* Mg2Ge3 in Pnnm, #58: LDA electronic DOS in a window of about ±0.2 eV centered on the Fermi energy 0.336 states/eV per atom
* Ni2Pd2Au3In2 in P-1, #2, ordered P-1 structure with 43% unlike-atom pairs: r²SCAN density 13.39 g/cm^3, ⟨dNN⟩ 2.680 Å, unit cell dimension a 4.588 Å, b lattice parameter 7.549 Å, unit-cell parameter c 9.048 Å